First-principles data

formula & symmetry & method & remark & ΔE relative to the NiAs-type structure [meV per atom] \\
\hline
NbS & I41md & HSEsol & doubtful: it includes the strain energy of another functional's geometry & -1.23 \\